Crystal  Case  Method  Remark  ΔΦ_B for electrons (P away from electrode − P toward electrode) [eV]
shorted metal-ferroelectric-metal structure of Pca2_1 Hf0.5Zr0.5O2(001) with W(110) as top and bottom electrodes  8 cation planes thick, ordered alloy, bcc W strained to fit the film, abrupt single-domain model, polarization counted from cubic fluorite, with Nb in place of the metal of the electrode's first plane at its top interface, at the top electrode  PBEsol on r²SCAN+rVV10 geometries  the same calculation in r2SCAN+rVV10 missed its lab check; includes any change in the interface's bonding  -0.06
a shorted capacitor of polar (Pca21) Hf0.5Zr0.5O2 (001) between Ta-ended TaN(111) electrodes  8 cation planes thick, ordered alloy, rock-salt TaN strained to fit the film, abrupt single-domain model, polarization counted from cubic fluorite, with 1 O removed for each outermost cation at its top interface, at the top electrode  RPBE on r²SCAN+rVV10 geometries  the same calculation in r2SCAN+rVV10 missed its lab check; an electrode reconstructed; includes any change in the interface's bonding  0.90
a shorted capacitor of polar (Pca21) Hf0.5Zr0.5O2 (001) between Mo(110) electrodes  8 cation planes thick, ordered alloy, bcc Mo strained to fit the film, abrupt single-domain model, polarization counted from cubic fluorite, with Pt in place of the metal of the electrode's first plane at its top interface, at the bottom electrode  LDA on r²SCAN+rVV10 geometries  the same calculation in r2SCAN+rVV10 missed its lab check; an electrode reconstructed; includes any change in the interface's bonding  0.31
a shorted capacitor of polar (Pca21) Hf0.5Zr0.5O2 (001) between C-ended TaC(111) electrodes  8 cation planes thick, ordered alloy, rock-salt TaC strained to fit the film, single domain, polarization counted from cubic fluorite  RPBE on r²SCAN+rVV10 geometries  the same calculation in r2SCAN+rVV10 missed its lab check; an electrode reconstructed; an interface reacted; includes any change in the interface's bonding  -0.55